DFT results

A Pb dopant on an In site (Pb$_\text{In}$) in orthorhombic InGa$_2$As$_3$ (C222$_1$) (on 1 of 4 sublattice sites) was studied in PET-OMAD-S+D3(BJ) (machine-learned potential), where its ΔE$_{sub}$ equals 1.12 eV.

Within DFT-LDA, a Sn dopant on a Zn site (Sn$_\text{Zn}$) in orthorhombic Ca$_5$Zn$_2$Al (Fmmm) (on 1 of 8 sublattice sites) (remark: doubtful: it includes the strain energy of another functional's geometry) is found to have a ΔE$_{sub}$ of -1.08 eV.

Within r²SCAN, a Te dopant on a Cl site (Te$_\text{Cl}$) in monoclinic Sr$_3$SiCl$_2$ (C2/m) (on 1 of 10 sublattice sites) is found to have a ΔE$_{sub}$ of 0.75 eV.

A Li dopant on a Ta site (Li$_\text{Ta}$) in trirutile Ta$_2$VO$_6$ (on 1 of 8 sublattice sites) was studied in HSE (remark: not the ground state; doubtful: it includes the strain energy of another functional's geometry), where its ΔE$_{sub}$ equals 1.40 eV.

A Ge dopant on a Sb site (Ge$_\text{Sb}$) (site 5 of 5) in triclinic In$_7$P$_2$Sb$_5$ (P1) (on 1 of 10 sublattice sites) was studied in DFT-LDA (remark: doubtful: it includes the strain energy of another functional's geometry), where its ΔE$_{sub}$ equals 0.67 eV.

P substituting for Se in SrLaAsSe (R3m) (1 in 7) was studied in r²SCAN, where its ΔE$_{sub}$ equals 2.70 eV.

Within DFT-LDA, a Hg dopant on an Ag site (Hg$_\text{Ag}$) in orthorhombic AgS$_2$ (Fmmm) (on 1 of 10 sublattice sites) (remark: doubtful: it includes the strain energy of another functional's geometry) is found to have a ΔE$_{sub}$ of 0.52 eV.

A K dopant on a Ba site (K$_\text{Ba}$) in orthorhombic BaHgSnS$_4$ (Ama2) (on 1 of 4 sublattice sites) was studied in GGA-PBEsol, where its ΔE$_{sub}$ equals 3.55 eV.

B substituting for Si (site 1 of 2) in Ta2MoSi2C5 (P3m1) (1 in 8) was studied in PET-OMAD-S (machine-learned potential), where its ΔE$_{sub}$ equals 1.94 eV.

Within r²SCAN, an Y dopant on a Sr site (Y$_\text{Sr}$) in tetragonal Sr$_2$PtNSb (P4/mmm) (on 1 of 12 sublattice sites) is found to have a ΔE$_{sub}$ of -0.07 eV.

Within PET-OMat-S+D3(BJ) (machine-learned potential), an I dopant on a S site (I$_\text{S}$) in monoclinic Zn$_3$SSe$_2$ (Cc) (on 1 of 6 sublattice sites) is found to have a ΔE$_{sub}$ of 1.35 eV.

Sn substituting for Ir in L10 VIr (P4/mmm) (1 in 16) was studied in r²SCAN, where its ΔE$_{sub}$ equals 0.93 eV.